Calculated properties

| compound | symmetry | theory | remark | formation energy [eV/atom] |
|---|---|---|---|---|
| rhombohedral HgAu3MnBe3 | R3 | DFT-PBE | doubtful: it includes the strain energy of another functional's geometry | 0.08 |
| monoclinic InMnCaF7 | C2/c | PBE+U | - | -3.21 |
| rhombohedral Ag4NaP2 | R-3m | SevenNet-0 (machine-learned potential) | - | -0.02 |
| monoclinic PtIrTi2Si4 | Pm | DFT (LDA) | - | -0.65 |
| MgSn3O4 | P4mm | SevenNet-l3i5 (machine-learned potential) | doubtful: it includes the strain energy of another functional's geometry | -1.51 |
| monoclinic HfGeO4 | P21/c | DFT-PBE | - | -2.51 |
| trigonal RhLiRb2F6 | P-3m1 | DFT-PBE | doubtful: it includes the strain energy of another functional's geometry | -2.35 |
| MgCuZn2O4 | P3m1 | WC | doubtful: it includes the strain energy of another functional's geometry | -1.52 |
| orthorhombic Pd4CoBa4Si5 | Cmcm | DFT-PBE | - | -0.53 |
| orthorhombic TiSnPb2O6 | Pmm2 | DFT-PBE | doubtful: it includes the strain energy of another functional's geometry | -1.75 |
| hexagonal Tl6Au4Rb | P-6m2 | PBEsol+D3 | doubtful: it includes the strain energy of another functional's geometry | -0.08 |
| orthorhombic HgCdH2F2 | Cmmm | DFT-PBEsol | doubtful: it includes the strain energy of another functional's geometry | -0.69 |
| SbNbO4 | Pnna | DFT-PBEsol | doubtful: it includes the strain energy of another functional's geometry | -2.08 |
| tetragonal NiRu7 | P4/mmm | PET-OMat-S (machine-learned potential) | - | 0.47 |
| hexagonal NbYSe2Te2 | P-6m2 | rev-vdW-DF2 | - | -0.80 |
| W2Se3Te | P3m1 | r2SCAN+rVV10 | doubtful: it includes the strain energy of another functional's geometry | -0.44 |